First-principles data

ωB97M-V//ωB97X-D3(BJ) run on loss of N2⁺ from gaseous Ni(CO)3(N2)⁺ to leave neutral Ni(CO)3 (remark: not checked against measurements; far from the other functionals; the double hybrid and the other functionals disagree) finished: dissociation energy at 0 K = 8.75 eV